We ran HSE on Ca₄Ga₃O₁₀Sc (P2₁/c) and found that its net magnetic moment μ is 0.0 μ_B/atom.
We ran r²SCAN on Na3Sc8Zr3S16 (R3m) and found that its bulk elastic modulus is 74 GPa.